{"compound": "cubic Al3Sc", "space_group": "Pm-3m, #221", "system": "freestanding 1.89-nm-thick (111)-oriented thin film, 8 atomic planes, ordered array of 3.5 O adatoms per nm² on the upper surface", "method": "r2SCAN", "remark": "not checked against measurements", "oxygen adsorption energy ΔE_ads per adatom (referenced to ½ O2, negative if favorable, without zero-point correction) [eV]": -4.86}
{"compound": "Ta", "space_group": "Im-3m", "system": "free-standing 1.17 nm thick (110) film, 5 atomic layers, with 6.5 O atoms/nm² adsorbed in an ordered layer on the top face", "method": "r2SCAN", "remark": "not checked against measurements", "oxygen adsorption energy ΔE_ads per adatom (referenced to ½ O2, negative if favorable, without zero-point correction) [eV]": -5.03}
{"compound": "cubic Cu", "space_group": "Fm-3m, #225", "system": "freestanding 0.62-nm-thick (111)-oriented thin film, 3 atomic planes, ordered array of 9 O adatoms per nm² on the upper surface", "method": "RPBE on rescaled r²SCAN geometries", "remark": "not checked against measurements", "oxygen adsorption energy ΔE_ads per adatom (referenced to ½ O2, negative if favorable, without zero-point correction) [eV]": -0.70}
{"compound": "cubic NiSi2", "space_group": "Fm-3m, #225", "system": "freestanding 1.24-nm-thick (111)-oriented thin film, slab of 12 atomic layers cleaved to leave Si 0.78 Å above the underlying Ni plane on each face, upper face carrying an ordered array of 8 O adatoms per nm²", "method": "RPBE on rescaled r²SCAN geometries", "remark": "not checked against measurements", "oxygen adsorption energy ΔE_ads per adatom (referenced to ½ O2, negative if favorable, without zero-point correction) [eV]": -2.06}